Simulation summary

RuIr in Pmma by DFT-LDA → density of states within about 0.2 eV of the Fermi level 0.874 states/eV per atom, mean Fermi velocity 5.242 10⁵ m/s
YCrF6 in R-3, -3% biaxial strain in the (0001) plane by HSE → lowest optical phonon at the zone centre (negative if imaginary) 61.87 cm⁻¹